First-principles data

When tetragonal BaZn4Si3 in P4/mmm is calculated with PET-OMat-S (machine-learned potential), the V/N is 19.5 A^3/atom.